Task: estimate the PET-OMat-S (machine-learned potential) result for Ta6NbC7 (Immm, orthorhombic) ((010) in-plane biaxial strain of +1%).
Answer: strain energy 4.869 meV per atom and average in-plane stress (tensile positive) 6.741 GPa